Calculated properties

Y2Ir4AlGe3 [P-4m2] was studied in DFT (r2SCAN), where its Fermi-level DOS including spin-orbit effects equals 0.53 per eV per atom.
Within DFT (r2SCAN), Ba2Zr3O8 [C2/m] is found to have a barium 5p occupation number per atom of 5.9, a mean energy of the filled barium 5p states measured from the valence band edge of -10.03 eV, a zirconium 4d occupation number per atom of 1.8, a mean energy of the filled zirconium 4d states measured from the valence band edge of -2.51 eV, an oxygen 2p occupation number per atom of 5.0 and a mean energy of the filled oxygen 2p states measured from the valence band edge of -1.55 eV.